Task: estimate the rev-vdW-DF2 result for O diffusion along the coincidence interface of Cu(111) with two sheets of graphene (cell matching 12:13, misorientation 16.1°, strain on graphene -1.5%/-1.5%) (remark: the same calculation in r2SCAN missed its lab check; an idealized interface).
Answer: E<sub>seg</sub> relative to the most stable bulk Cu site (negative = bound) -1.59 eV

Q: What does r²SCAN give for an O atom (bonded to 4 In; to 4 In and 1 Ga without the defect; 2.60 Å from the defect) at an O vacancy with one H 4.1 Å away (charge -1; as H on metal; the missing O was bonded to 1 In and 2 Ga; the metals nearest to the vacant site are In at 1.6 Å, In at 1.6 Å, In at 2.9 Å, In at 3.2 Å and Ga at 3.5 Å) in amorphous indium-gallium oxide (2:1 In:Ga) (remark: not checked against measurements; a learned potential made the glass; metals trap two of the electrons, and in HSE06 such forms are almost never as stable as charge +1; without the cell's charged background, about 0.2 eV higher per unit of positive charge; with the core hole its sign may differ)?
A: The O 1s binding energy shift in the initial-state approximation, relative to the O mean in the pristine film is -0.64 eV and the initial-state ΔBE(O 1s) vs. the same atom without the defect is -0.22 eV.

Task: estimate the HSE06 ΔSCF result for a Si atom (bonded to 1 H at 1.71 Å and 3 C at 1.83 to 1.85 Å; bonded to the added H; 0.9 Å into the 4H-SiC from the interface at the Si face (0001) of 4H-SiC) at an O vacancy with added H (charge +1; 0.8 Å into the amorphous SiO2 from the interface at the Si face (0001) of 4H-SiC) in a stack of nitrided SiO<sub>2</sub> on the 4H-SiC{0001} faces (remark: atoms' shifts narrowly missed their lab check; one small model of the interface; a lower structure may be missing; the frozen core made Si's shifts 12% too large in test molecules).
Answer: Si 2p CLS vs. the mean BE inside defect-free 4H-SiC 1.26 eV

Q: What does r2SCAN with a full core hole give for an O atom (neighbours Ga at 1.86 Å (which has 4 O), In at 2.06 Å (5 O), In at 2.15 Å (5 O)) in amorphous mixed oxide of indium, gallium and zinc in the atomic proportions 1:4:1 (melt-quench model no. 1, without defects, 1 eV smearing, energy calibration from the experimental ZnO peak position) (remark: such values missed their lab check; a learned potential made the glass)?
A: The O K-edge absorption onset at a cross section of 0.25 Mb is 532.00 eV, the spectral centroid E<sub>c</sub> of the oxygen K-edge absorption in the range 528 to 548 eV is 538.62 eV, the energy of the 1st of 2 peaks in the oxygen K-edge X-ray absorption spectrum is 533.5 eV and the photon energy of O K-edge absorption peak 2 of 2 is 536.5 eV.

Task: estimate the HSE result for Ag<sub>Si</sub> in zincblende silicon carbide (3C polytype, charge -1, spin 1, about C3v symmetry, nucleus: Si with 4 C at 1.81 to 1.90 Å, 3.8 Å from the atom with the most spin, mean of 3 alike) (remark: the isotropic part lacks core polarization).
Answer: ²⁹Si isotropic hyperfine coupling constant -3.85 MHz and anisotropic part b of the silicon-29 hyperfine interaction (where A∥ = a + 2b) -0.39 MHz

Q: What does r2SCAN ΔSCF on HSE06 geometries give for an Al atom (bonded to 4 O at 1.67 to 1.89 Å; 2.7 Å from the defect's centre; 4.1 Å into the amorphous Al2O3 from the interface) at an O vacancy with added N (charge +5; 1.8 Å into the amorphous Al2O3 from the interface) in a stack of amorphous Al2O3 on amorphous InGaZnO4 (remark: atoms' shifts narrowly missed their lab check; one small model of the interface; includes a wider rearrangement of the stack; an unsure alignment; atoms move off their sites; the frozen core made Al's shifts 12% off in test molecules)?
A: The Al 2p binding energy shift with respect to the same atom without the defect is 1.65 eV.

Task: estimate the rev-vdW-DF2//r2SCAN+rVV10 result for the reaction O-H* + VCl4 → O-VCl3* + HCl (first ligand exchange) on monoclinic HfO<sub>2</sub>(-111) with hydroxyl coverages of 2.3 OH/nm² (terminal) and 2.3 OH/nm² (bridging) (1.31 nm² supercell) (remark: not checked against measurements; other bonds change too).
Answer: energy change on going from the separated reactants to the separated products -0.51 eV, reaction energy excluding product desorption (separated reactants to adsorbed products) -0.99 eV and energy of desorption of the gaseous product 0.48 eV

Q: What does HSE give for Fe<sub>i</sub> in ferroelectric lithium tantalate (R3c) (remark: the guest may have taken a host atom's site)?
A: The closest iron–oxygen distance, charge state +5 is 1.83 Å, the closest iron–oxygen distance, charge state +3 is 1.95 Å, the closest iron–oxygen distance, charge state +2 is 2.06 Å and the closest iron–oxygen distance, charge state +1 is 2.07 Å.